Computed values

crystal; case; functional; remark; equilibrium trap charge state with E_F at E_v of a-HfO2 [e]; equilibrium defect charge in the n-type limit, E_F = E_C of amorphous HfO2 [e]
interstitial O atom in the vicinity of the a-HfO2/a-Al2O3 interface; 4.9 Å into the amorphous Al2O3 from interface 1, bonded to 2 Al + 1 O at charge 0, bonded to 3 Al at charge -2; TASK; "one site in one model; shallow levels aren't counted; the defect moves or rebonds away from this site; its depth differs with its charge"; 0.00; -2